Computed values

crystal & space group & case & method & remark & result & experimental value \\
\hline
iron (Fe) & Fm$\bar{3}$m & - & CHGNet 0.3.0 (machine-learned potential) & - & C$_{11}$ 31.16 GPa; C$_{12}$ 52.70 GPa; C$_{44}$ 67.38 GPa & - \\
cadmium zinc oxide CdZnO$_2$ & P$\bar{6}$m2 & with the lattice vectors of MgZnO$_2$ & DFT-PBE & - & C$_{11}$ 272.4 GPa; C$_{12}$ 332.3 GPa; C$_{13}$ 178.1 GPa; C$_{33}$ 422.1 GPa; C$_{44}$ 31.18 GPa & - \\
MgSeO & R3 & - & MACE-MPA-0 (machine-learned potential) & - & C$_{11}$ 64.88 GPa; C$_{12}$ 69.83 GPa; C$_{13}$ 43.89 GPa; C$_{33}$ 85.29 GPa; C$_{44}$ 24.49 GPa & - \\
TiVO4 & I-4m2 & - & MACE-MPA-0 (machine-learned potential) & - & C$_{11}$ 193.2 GPa; C$_{12}$ 223.7 GPa; C$_{13}$ 133.6 GPa; C$_{33}$ 183.8 GPa; C$_{44}$ 9.92 GPa & - \\
cubic strontium hafnate & - & P = 4.5 GPa & DFT-r2SCAN & doubtful & C$_{11}$ 406.7 GPa; Poisson's ratio from the Hill-averaged bulk and shear moduli 0.256; longitudinal wave velocity of the polycrystalline aggregate 6.703 km/s & SrHfO3 (orthorhombic perovskite, Pnma) at ambient pressure: longitudinal speed of sound 6118 m/s (ceramic, 298 K, 91% dense, ultrasonic pulse-echo) \\
germanium carbide (GeC) & F$\bar{4}$3m & with the lattice vectors of SiC & DFT-r2SCAN & doubtful & C$_{11}$ 488.0 GPa & - \\
indium gallium telluride InGaTe$_3$ & P6$_3$/mmc & - & PET-OMat-S (machine-learned potential) & - & C$_{11}$ 47.69 GPa; C$_{12}$ 47.18 GPa; C$_{13}$ 24.64 GPa; C$_{33}$ 52.74 GPa; C$_{44}$ 5.38 GPa & - \\
L21 Ni$_2$MnSi & - & - & PET-OMat-S (machine-learned potential) & - & C$_{11}$ 191.3 GPa; C$_{12}$ 194.8 GPa; C$_{44}$ 91.63 GPa & - \\
AgCu2In & F-43m & - & MACE-MPA-0 (machine-learned potential) & - & C$_{11}$ 96.45 GPa; C$_{12}$ 104.2 GPa; C$_{44}$ 35.78 GPa & - \\
Au2In6Sn & P-3m1 & P3m1 order with 33% unlike pairs & PET-MAD-S 1.6 (machine-learned potential) & - & C$_{11}$ 66.97 GPa; C$_{12}$ 44.46 GPa; C$_{13}$ 47.35 GPa; C$_{33}$ 79.32 GPa; C$_{44}$ 1.61 GPa; Γ-point frequency of the computational cell's topmost phonon branch 125.8 cm⁻¹ & - \\
yttrium palladium gallium oxide YPdGaO$_4$ & I4mm & - & MACE-MPA-0 (machine-learned potential) & - & C$_{11}$ 287.6 GPa; C$_{12}$ 150.8 GPa; C$_{13}$ 28.43 GPa; C$_{33}$ 99.40 GPa; C$_{44}$ -10.06 GPa & - \\
PbHgSSe & R3m & - & PET-MAD-S 1.6 (machine-learned potential) & - & C$_{11}$ 68.42 GPa; C$_{12}$ 57.16 GPa; C$_{13}$ 41.52 GPa; C$_{33}$ 81.63 GPa; C$_{44}$ -1.17 GPa & - \\
Nb-Cu compound NbCu & R$\bar{3}$m & - & PET-OMat-S (machine-learned potential) & - & C$_{11}$ 156.0 GPa; C$_{12}$ 186.4 GPa; C$_{13}$ 94.39 GPa; C$_{33}$ 240.6 GPa; C$_{44}$ 41.79 GPa & - \\
Zn$_5$S$_4$Te & R$\bar{3}$m & - & PET-MAD-S 1.6 (machine-learned potential) & - & C$_{11}$ 14.11 GPa; C$_{12}$ 197.0 GPa; C$_{13}$ 54.33 GPa; C$_{33}$ 153.1 GPa; C$_{44}$ -23.67 GPa & - \\
niobium molybdenum nitride NbMoN$_2$ & R$\bar{3}$m & - & PET-OMat-S (machine-learned potential) & - & C$_{11}$ 334.9 GPa; C$_{12}$ 296.2 GPa; C$_{13}$ 273.4 GPa; C$_{33}$ 316.7 GPa; C$_{44}$ 147.7 GPa & - \\
Y-Sn compound YSn$_3$ & Fm$\bar{3}$m & with the lattice vectors of YCd$_3$ & SevenNet-0 (machine-learned potential) & - & C$_{11}$ 77.92 GPa; C$_{12}$ 106.3 GPa; C$_{44}$ 9.21 GPa & - \\
NaRbO$_8$I$_2$ & R$\bar{3}$m & - & DFT-PBEsol & - & C$_{11}$ 27.38 GPa; C$_{12}$ 8.07 GPa; C$_{13}$ 6.48 GPa; C$_{33}$ 39.12 GPa; C$_{44}$ -1.71 GPa & - \\
Ni & I4/mmm & - & SevenNet-l3i5 (machine-learned potential) & doubtful: the cell is unstable against strain in DFT & C$_{11}$ 171.9 GPa; C$_{12}$ 244.4 GPa; C$_{13}$ 190.9 GPa; C$_{33}$ 276.2 GPa; C$_{44}$ 125.3 GPa & - \\
potassium strontium nitride KSrN & P4$_2$/mmc & - & DFT-PBE & doubtful: the cell is unstable against strain in DFT & C$_{11}$ 56.99 GPa; C$_{12}$ 52.47 GPa; C$_{13}$ 0.72 GPa; C$_{33}$ 48.32 GPa; C$_{44}$ -70.09 GPa & - \\
Ag-Cu-Sn compound AgCu$_2$Sn & F$\bar{4}$3m & - & PET-MAD-S 1.6 (machine-learned potential) & - & C$_{11}$ 96.16 GPa; C$_{12}$ 107.1 GPa; C$_{44}$ 26.01 GPa & - \\
Ca$_2$H$_3$AsO$_6$ & P$\bar{6}$2m & - & DFT-PBEsol & doubtful: the cell is unstable against strain in DFT & C$_{11}$ 82.76 GPa; C$_{12}$ 107.2 GPa; C$_{13}$ 30.72 GPa; C$_{33}$ 107.9 GPa; isotropic shear modulus μ (Hill approximation) 13.69 GPa; Hill-averaged Young's modulus 38.37 GPa & - \\
HfPdGe & P4/nmm & - & PET-OMAD-S (machine-learned potential) & - & C$_{11}$ 134.7 GPa; C$_{12}$ 94.11 GPa; C$_{13}$ 96.21 GPa; C$_{33}$ 273.4 GPa; C$_{44}$ -22.77 GPa & - \\
La-Hg compound LaHg$_5$ & P6/mmm & - & PET-OMat-S (machine-learned potential) & doubtful: it relaxed to a cell whose proportions differ from the given one's by over 8% & C$_{11}$ 78.03 GPa; C$_{12}$ 43.93 GPa; C$_{13}$ 23.35 GPa; C$_{33}$ 31.51 GPa; C$_{44}$ -0.12 GPa & - \\
α-sodium hexafluoroarsenate & - & - & MACE-MPA-0 (machine-learned potential) & doubtful: the cell is unstable against strain in DFT & C$_{11}$ -11.26 GPa; C$_{12}$ 34.41 GPa; C$_{13}$ 10.84 GPa; C$_{33}$ 29.98 GPa; C$_{44}$ 8.13 GPa & - \\
In & Im-3m & - & MACE-MPA-0 (machine-learned potential) & - & C$_{11}$ 32.32 GPa; C$_{12}$ 33.87 GPa; C$_{44}$ 6.02 GPa & - \\
lead hafnium titanium oxide Pb$_2$HfTiO$_6$ & R3m & - & MACE-MPA-0 (machine-learned potential) & - & C$_{11}$ 150.0 GPa; C$_{12}$ 179.1 GPa; C$_{13}$ 64.29 GPa; C$_{33}$ 197.5 GPa; C$_{44}$ -194.3 GPa & - \\
lanthanum hafnium tantalum oxide LaHf$_2$TaO$_8$ & I$\bar{4}$ & - & MACE-MPA-0 (machine-learned potential) & - & C$_{11}$ 253.4 GPa; C$_{12}$ 102.2 GPa; C$_{13}$ 95.38 GPa; C$_{33}$ 221.9 GPa; C$_{44}$ 7.27 GPa & - \\
zinc tin oxide ZnSnO$_2$ & P4mm & - & PBEsol+D3(BJ) & doubtful: the cell is unstable against strain in DFT & C$_{11}$ 96.87 GPa; C$_{12}$ 92.47 GPa; C$_{13}$ 15.12 GPa; C$_{33}$ 28.76 GPa; C$_{44}$ -7.58 GPa & - \\
InBSbAs & P3m1 & - & PET-OMat-S (machine-learned potential) & - & C$_{11}$ 116.8 GPa; C$_{12}$ 38.86 GPa; C$_{13}$ 31.94 GPa; C$_{33}$ 54.50 GPa; C$_{44}$ -13.27 GPa & - \\
titanium disilicide (TiSi$_2$) & Fm$\bar{3}$m & - & MACE-MPA-0 (machine-learned potential) & doubtful: the cell is unstable against strain in DFT & C$_{11}$ -16.85 GPa; C$_{12}$ 104.6 GPa; C$_{44}$ -113.9 GPa & - \\
terbium gallium arsenide TbGaAs & P$\bar{6}$m2 & - & MACE-MPA-0 (machine-learned potential) & - & C$_{11}$ 79.00 GPa; C$_{12}$ 102.9 GPa; C$_{13}$ 52.16 GPa; C$_{33}$ 142.8 GPa; C$_{44}$ 44.79 GPa & - \\
scandium thiophosphate (ScPS$_4$) & I$\bar{4}$ & - & DFT-PBEsol & doubtful: the cell is unstable against strain in DFT & C$_{11}$ 59.59 GPa; C$_{12}$ 15.54 GPa; C$_{13}$ 15.70 GPa; C$_{33}$ 28.29 GPa; C$_{44}$ 18.07 GPa & - \\